First-principles data

We ran transition-state theory on r²SCAN+rVV10 on the reaction Ru(C6H6)(chd·H)* + H2 → Ru(chd·H)(H2)* + C6H6 (with the co-reactant's H-H bond parted) on amorphous Si3N4 with 4.3 NH2 and 4.3 NH per nm², carrying the product of N-H* + Ru(C6H6)(chd) → N-Ru(C6H6)(chd·H)* (at a gas pressure of 10 Pa, in a 1.16 nm² simulation cell) (remark: not checked against measurements; its edge-sharing tetrahedra may be unusually reactive; one patch of a glass that a learned potential made; the precursor's own reaction is doubtful; the slab has a lower form) and found that its Ea for desorption of the gaseous product (Arrhenius, 250 °C) is 0.88 eV, its log10 A (s⁻¹) for desorption of the gaseous product at 250 °C is 16.3 and its log10 of the first-order rate constant for desorption of the gaseous product in s⁻¹ at 250 °C is 7.8.

When the reaction O-H* + SiMe2Cl2 → O-SiMe2Cl* + HCl (SiMe2Cl2 = dichlorodimethylsilane) on methylated amorphous SiO2 (a model of SiOCH), with 2.8 Si-CH3 and 1.4 OH per nm² (1.45 nm² cell, gas at 10 Pa) is calculated with transition-state theory on optB88-vdW//r²SCAN+rVV10 (remark: not checked against measurements; one patch of a glass that a learned potential made; the slab may have a lower form), the Ea for desorption of the gaseous product (Arrhenius, 250 °C) is 0.29 eV and the log10 of the first-order rate constant for desorption of the gaseous product in s⁻¹ at 250 °C is 11.8.

When the reaction O-H* + TiCl4 → O-TiCl3* + HCl on a-Al2O3 with a surface OH coverage of 7.2 per nm² (at a gas pressure of 10 Pa, in a 1.11 nm² simulation cell) is calculated with transition-state theory on r²SCAN+rVV10 (remark: not checked against measurements; one patch of a glass that a learned potential made; other bonds change too; the slab has a lower form; with estimated vibrations), the Ea for desorption of the gaseous product (Arrhenius, 250 °C) is 0.42 eV, the log10 A (s⁻¹) for desorption of the gaseous product at 250 °C is 17.0 and the log10 of the first-order rate constant for desorption of the gaseous product in s⁻¹ at 250 °C is 13.0.

When the reaction O-H* + HfCp2Me2 → O-Hf(C5H5)2Me* + CH4 (HfCp2Me2 = bis(cyclopentadienyl)dimethylhafnium) on a-HfO2 with a surface OH coverage of 6.7 per nm² (at a gas pressure of 10 Pa, in a 1.19 nm² simulation cell) is calculated with transition-state theory on optB88-vdW//r²SCAN+rVV10 (remark: not checked against measurements; one patch of a glass that a learned potential made), the Ea for desorption of the gaseous product (Arrhenius, 250 °C) is 0.27 eV and the log10 of the first-order rate constant for desorption of the gaseous product in s⁻¹ at 250 °C is 10.4.